r2SCAN run on AuGeTe4 (C2/m), -2.4% equibiaxial strain in (010) finished: density of states within about 0.2 eV of the Fermi level = 0.510 states/eV per atom, energy relative to the unstrained cell = 7.402 meV/atom, mean in-plane stress, positive in tension = -1.935 GPa
r2SCAN run on Mg2CdZnO4 (I-42m), +2.4% equibiaxial strain in (001) finished: static dielectric constant = 7.5
PBEsol run on Sn7Ge4Si (P3m1) finished: density of states within about 0.4 eV of the Fermi level = 0.135 states/eV per atom, shear modulus (Hill average) = 26.83 GPa, Young's modulus (Hill average) = 68.30 GPa, elastic constant C11 = 87.58 GPa, elastic constant C12 = 31.92 GPa, elastic constant C13 = 28.67 GPa
rMS-RPBEl run on IrAsO4 (I41md) finished: net magnetic moment = 0.04 μB/atom
SG4 run on CdSiF6 (R-3) finished: formation energy = -2.75 eV/atom
HSE06+D3(BJ) run on ordered GaI1.5Br0.5 (C2) finished: volume = 37.4 Å³/atom
r2SCAN run on Sn3Ge4C (P3m1), under an applied pressure of 6 GPa finished: lattice constant a = 3.940 Å, lattice constant c = 13.24 Å, density = 6.146 g/cm³, mean distance to the nearest neighbour = 2.335 Å, shortest distance from C to its first shell of neighbours = 1.986 Å, longest distance from C to its first shell of neighbours = 1.986 Å
PET-MAD-S 1.6+D3(BJ) (machine-learned potential) run on LaHF2 (R3m) (remark: doubtful: it relaxed to a cell whose proportions differ from the given one's by over 8%; without LO-TO splitting) finished: highest zone-center phonon frequency = 1210 cm-1
PET-OMAD-S (machine-learned potential) run on InGa2AlP2N2 (Pmm2) finished: volume = 16.3 Å³/atom
PBEsol run on ordered AlP0.6Sb0.4 (I-4m2) finished: volume = 23.6 Å³/atom
PBEsol run on MoIr (P4/mmm) (remark: without LO-TO splitting) finished: highest zone-center phonon frequency = 169 cm-1
r2SCAN run on ordered GaAs0.5Sb0.5 (Pmm2) finished: formation energy = -0.32 eV/atom
r2SCAN run on AlBP2 (P-4m2), at 12 GPa finished: lowest optical phonon at the zone centre (negative if imaginary) = 180.7 cm⁻¹
r2SCAN run on LaYRu2Co2B4 (C222), uniaxial strain ∥ [100]: +0.75% finished: lattice constant a = 5.371 Å, lattice constant b = 9.765 Å, lattice constant c = 5.329 Å, density = 7.024 g/cm³, mean distance to the nearest neighbour = 2.257 Å, shortest distance from Co to its first shell of neighbours = 2.051 Å
r2SCAN run on ScPdAuSn (F-43m) finished: volume = 18.4 Å³/atom
r2SCAN run on Lu2ZrInO (P4/mmm), with the lattice vectors of Y2ZrInO finished: resistivity times mean free path, ρλ (along c) = 18.85 10⁻¹⁶ Ω m²
PBEsol run on Be3ZnSeTe3 (Pm) finished: lowest optical phonon at the zone centre (negative if imaginary) = 53.42 cm⁻¹
r2SCAN run on Ba2Sr2SSe3 (Pmmm) finished: formation energy = -2.37 eV/atom
LDA run on La3FeBi (R3m), +1% equibiaxial strain in (0001) finished: density of states within about 0.2 eV of the Fermi level = 0.857 states/eV per atom, energy relative to the unstrained cell = 1.987 meV/atom, mean in-plane stress, positive in tension = 1.196 GPa
WC run on Cs3Au2I (P4/mmm) finished: formation energy = -0.69 eV/atom
r2SCAN run on Cu2Ni2AsP (P4mm) finished: density of states within about 0.2 eV of the Fermi level = 0.627 states/eV per atom, Drude plasma energy (mean over directions) = 5.605 eV, Drude plasma energy (in the basal plane) = 5.776 eV, Drude plasma energy (along c) = 5.245 eV, resistivity times mean free path, ρλ (mean over directions) = 8.110 10⁻¹⁶ Ω m², resistivity times mean free path, ρλ (in the basal plane) = 7.601 10⁻¹⁶ Ω m²
PET-MAD-S 1.6 (machine-learned potential) run on LiAgP2 (C2/m) finished: bulk modulus = 38 GPa
PBEsol run on ZrNiSn (P63mc) (remark: doubtful) finished: phonon-limited resistivity at 300 K = 40.3 μΩ cm
LDA run on CsK2AsO4 (I-42m) finished: calculated band gap = 3.69 eV
HSE06 run on Y6MoO12 (R-3) finished: calculated smallest direct gap = 3.722 eV
PBEsol run on CaLaPtCu (Amm2) (remark: without LO-TO splitting) finished: highest zone-center phonon frequency = 184 cm-1
HSE06+D3(BJ) run on SbPTeSe2 (Cm), with the lattice vectors of SbAsTeSe2 finished: calculated band gap = 0.22 eV
optB88-vdW run on RbNa2TaSe4 (I-42m) finished: formation energy = -1.09 eV/atom
r2SCAN run on HfCo3Zn2 (P4/mmm) (remark: doubtful) finished: volume = 13.2 Å³/atom
HSE06 run on IrNi5 (Cmmm), -1.5% biaxial strain in the (010) plane (remark: doubtful: the cell isn't fully relaxed) finished: density of states within about 0.2 eV of the Fermi level = 0.244 states/eV per atom, spin polarisation near the Fermi level = -2.16 %, largest spin moment on one atom = 1.042 μB, energy relative to the unstrained cell = 3.677 meV/atom, mean in-plane stress, positive in tension = -2.622 GPa
PBEsol run on BeCuAgSiS4 (I-4) finished: longitudinal speed of sound in a polycrystal = 5.728 km/s, transverse speed of sound in a polycrystal = 2.874 km/s, elastic Debye temperature = 370.1 K
HSE06 run on SrHgSn (P63mc), uniaxial strain ∥ [0001]: +2% finished: calculated band gap = 0.00 eV